Pt2CuAl [P4/mmm], +2.4% uniaxial strain along [001] | LDA | lowest q = 0 optical phonon frequency ν_opt (minus sign if imaginary) 89.63 cm^-1
AlInMgO₄ [R3m, rhombohedral] | GGA-PBEsol | lowest q = 0 optical phonon frequency ν_opt (minus sign if imaginary) 117.6 cm^-1 | mean high-frequency relative permittivity 3.642 | orientationally averaged refractive index in the long-wavelength limit 1.908 | Δn (ne − no) -0.092
zinc oxide | SevenNet-l3i5+D3(BJ) (machine-learned potential) | lowest q = 0 optical phonon frequency ν_opt (minus sign if imaginary) 88.26 cm^-1
L12 ScGa3 [Pm-3m], on the lattice of ScAl3 | SevenNet-l3i5 (machine-learned potential) | lowest q = 0 optical phonon frequency ν_opt (minus sign if imaginary) 102.9 cm^-1
Zr₂TiHfO₈ [I4̄2m, tetragonal], under biaxial strain of +2.25% in the (001) plane, other dimensions fixed | r²SCAN | lowest q = 0 optical phonon frequency ν_opt (minus sign if imaginary) 86.90 cm^-1 | mean high-frequency relative permittivity 5.174 | orientationally averaged refractive index in the long-wavelength limit 2.275 | Δn (ne − no) -0.178
ScIn₂BN₄ [Cm, monoclinic] | MACE-MPA-0 (machine-learned potential) | lowest q = 0 optical phonon frequency ν_opt (minus sign if imaginary) -528.2 cm^-1
fluorite-type In₂Pt | MACE-MPA-0 (machine-learned potential) | lowest q = 0 optical phonon frequency ν_opt (minus sign if imaginary) 126.8 cm^-1
C15 ZrMo2 [Fd-3m], +1.6% biaxial strain in the (001) plane | EAM (force field) | lowest q = 0 optical phonon frequency ν_opt (minus sign if imaginary) 118.6 cm^-1
PtPdTe₂ [P3̄m1, trigonal] | SevenNet-0 (machine-learned potential) | lowest q = 0 optical phonon frequency ν_opt (minus sign if imaginary) -30.64 cm^-1
lutetia [P3̄m1, trigonal], keeping the La₂O₃ lattice | GGA-PBE | lowest q = 0 optical phonon frequency ν_opt (minus sign if imaginary) -138.6 cm^-1 | mean high-frequency relative permittivity 4.427 [experiment: unstrained Lu2O3 (Ia-3): electronic permittivity 4]
rocksalt scandium nitride [Fm3̄m, cubic], +4.5% biaxial strain parallel to (001) | SCAN | lowest q = 0 optical phonon frequency ν_opt (minus sign if imaginary) 35.89 cm^-1
TaZn2 [Fd-3m], on the lattice of MgZn2 | r²SCAN | lowest q = 0 optical phonon frequency ν_opt (minus sign if imaginary) 80.97 cm^-1